{"compound": "intermediate in the aqueous oxidation of the Si-Si bond of Si(SiH3)(OH)2-SiH3 (a cluster model of silicon) by peracetic acid with HF", "system": "3 further explicit waters, etchant at 1 mol/L, its parts already together, multistep oxidation; at this point: adduct", "method": "B3LYP-D4/C-PCM", "silicon–silicon separation along the bond to the leaving group [Å]": 2.371}
{"compound": "wurtzite AlN with In on 16.7% of the cation sites", "system": "(0001) film at +3% biaxial strain, one quasi-random Al40In8N48 cell, single domain", "method": "r2SCAN+rVV10", "remark": "not checked against measurements", "elastic stiffness C11 [GPa]": 316, "elastic stiffness C12 [GPa]": 96, "elastic stiffness C13 [GPa]": 102, "elastic stiffness C33 [GPa]": 284, "elastic stiffness C44 [GPa]": 112}
{"compound": "c-Si", "system": "indium at a substitutional site (In_Si), minimum-energy configuration at every charge state", "method": "HSE06", "isotropic elastic dipole in charge state -1 with the Fermi level at the VBM (positive for lattice expansion) [eV]": 7.1}
{"compound": "Si0.5Ge0.5(100)(2×1) surface with one hydrogen atom bonded to each end of every dimer", "system": "surface Si atom (bonded to H and 2 Ge, and to O of the adsorbate; 0.3 Å above the adsorbate-free surface's top heavy atom) beside reacted N2O (split into N2 (with no bond to the surface) and O (on Si)), adsorption density 0.82 nm⁻²", "method": "r2SCAN+rVV10", "remark": "one random arrangement of the alloy; other products may be lower", "r(Si-H) [Å]": 1.49, "shortest Si-Ge bond distance [Å]": 2.37, "max. Si-Ge bond distance [Å]": 2.44, "length of the Si-O bond to the adsorbed species [Å]": 1.64}